Calculated properties

According to DFT-r2SCAN, Zn₉Te₈Cl (space group #160) (large pair separation) (remark: doubtful) has an energy change ΔE on forming the pair from isolated defects of 0.097 eV.

According to r2SCAN+rVV10, Al2B12CN13 (space group P1) (close pair) (remark: doubtful: it includes the strain energy of another functional's geometry) has an energy change ΔE on forming the pair from isolated defects of -1.018 eV.

At the DFT-PBEsol level, Ge2AlSi13 (space group P1) (far pair) shows an energy change ΔE on forming the pair from isolated defects of 0.028 eV.

At the AM05 level, Y₄Sc₂In₂SN₇ (space group #8) (near configuration) (remark: doubtful: it includes the strain energy of another functional's geometry) shows an energy change ΔE on forming the pair from isolated defects of -0.550 eV.

At the SevenNet-0+D3(BJ) (machine-learned potential) level, a 2D sheet of Sb₄PTe₅ (near configuration) shows an energy change ΔE on forming the pair from isolated defects of -0.176 eV.

At the r2SCAN+SOC level, W₉Ga₂Si₁₆ (space group #1) (middle dopant pair) (remark: doubtful: it includes the strain energy of another functional's geometry) shows an energy change ΔE on forming the pair from isolated defects of 0.147 eV.

At the DFT-PBEsol level, Sr₆Si₄Sb₇Se (space group #2) (middle dopant pair) shows an energy change ΔE on forming the pair from isolated defects of 0.017 eV.

According to PET-OMat-S+D3(BJ) (machine-learned potential), GeSn₃PO₇ (space group #1) (near configuration) has an energy change ΔE on forming the pair from isolated defects of -2.154 eV.

According to DFT-PBE, Si6ON7 (space group P1) (close pair) has an energy change ΔE on forming the pair from isolated defects of -1.595 eV.

According to r2SCAN+D3(BJ), In₅SiGa₂Te₂Se₆ (space group #156) (near configuration) (remark: doubtful: the reference from which the result counts may be unsound) has an energy change ΔE on forming the pair from isolated defects of -0.661 eV.

According to DFT-PBE, Pt₄S₂SbSe₅ (space group #6) (middle dopant pair) (remark: doubtful: it includes the strain energy of another functional's geometry) has an energy change ΔE on forming the pair from isolated defects of 0.048 eV.

According to rSCAN, Zr₄Nb₂CN₅ (space group #10) (near configuration) (remark: doubtful: it includes the strain energy of another functional's geometry) has an energy change ΔE on forming the pair from isolated defects of 0.123 eV.

At the CHGNet 0.3.0+D3(BJ) (machine-learned potential) level, In₇Sb₇S₇P₂Te₁₂ (space group #1) (near configuration) (remark: doubtful: the cells may differ in a second way, such as a distortion that only some of them made, so their differences needn't come from the stated change) shows an energy change ΔE on forming the pair from isolated defects of 0.177 eV.

According to PET-OMat-S (machine-learned potential), Pt₉AuHg₂P₂ (space group #65) (middle dopant pair) has an energy change ΔE on forming the pair from isolated defects of 0.048 eV.

According to PET-OMat-S (machine-learned potential), Cd₄Zn₄SbSe₅Te₂ (space group #25) (large pair separation) has an energy change ΔE on forming the pair from isolated defects of 0.163 eV.

According to DFT-PBEsol, Hg₉Zn₉P₂S₁₆ (space group #8) (large pair separation) (remark: doubtful: the reference from which the result counts may be unsound) has an energy change ΔE on forming the pair from isolated defects of 0.093 eV.

According to optB86b-vdW, Mg₄Ge₄SN₇ (space group #1) (near configuration) (remark: doubtful: it includes the strain energy of another functional's geometry) has an energy change ΔE on forming the pair from isolated defects of -1.268 eV.

At the CHGNet 0.3.0 (machine-learned potential) level, Y₇TiN₈ (space group #8) (large pair separation) shows an energy change ΔE on forming the pair from isolated defects of -0.029 eV.

According to DFT-PBEsol, Ge₉Si₂₅P₂ (space group #8) (near configuration) (remark: doubtful) has an energy change ΔE on forming the pair from isolated defects of 0.031 eV.

At the MACE-MPA-0 (machine-learned potential) level, Si7P (space group Amm2) (middle pair) shows an energy change ΔE on forming the pair from isolated defects of 0.093 eV.

According to DFT (LDA), Sn₃Si₁₅Ge₁₆Sb₂ (space group #160) (large pair separation) (remark: doubtful: it includes the strain energy of another functional's geometry) has an energy change ΔE on forming the pair from isolated defects of -0.209 eV.

At the PET-OMAD-S (machine-learned potential) level, Si₅PC₂ (space group #1) (middle dopant pair) shows an energy change ΔE on forming the pair from isolated defects of -0.211 eV.

According to DFT-PBE, CoRu₇Ge₄Si₄ (space group #1) (near configuration) (remark: doubtful: the reference from which the result counts may be unsound) has an energy change ΔE on forming the pair from isolated defects of -0.090 eV.

According to DFT-PBE, Si₉C₈N (space group #160) (large pair separation) (remark: doubtful: it includes the strain energy of another functional's geometry) has an energy change ΔE on forming the pair from isolated defects of 0.003 eV.

According to DFT-PBEsol, Ge₃Si₁₂P (space group #1) (middle dopant pair) (remark: doubtful) has an energy change ΔE on forming the pair from isolated defects of 0.033 eV.

At the DFT-r2SCAN level, Hg₆S₅I (space group #1) (near configuration) (remark: doubtful) shows an energy change ΔE on forming the pair from isolated defects of -1.208 eV.

According to MACE-MPA-0+D3(BJ) (machine-learned potential), Sr3Mg5AlSb6 (space group P31m) (middle pair) has an energy change ΔE on forming the pair from isolated defects of 0.353 eV.

According to SevenNet-0 (machine-learned potential), Li₈BC₇ (space group #12) (large pair separation) has an energy change ΔE on forming the pair from isolated defects of 0.019 eV.

According to CHGNet 0.3.0+D3(BJ) (machine-learned potential), Y6O8Cl (space group P1) (far pair) has an energy change ΔE on forming the pair from isolated defects of 1.871 eV.

At the PW91 level, GaSn₇Ge₈ (space group #115) (large pair separation) (remark: doubtful: it includes the strain energy of another functional's geometry) shows an energy change ΔE on forming the pair from isolated defects of 0.267 eV.

At the DFT-PBEsol level, In2Ga2Al2Sb5As (space group P3m1) (far pair) (remark: doubtful) shows an energy change ΔE on forming the pair from isolated defects of -0.178 eV.

According to DFT (LDA), GeAs₅Te₉ (space group #8) (middle dopant pair) (remark: doubtful: it includes the strain energy of another functional's geometry) has an energy change ΔE on forming the pair from isolated defects of -0.048 eV.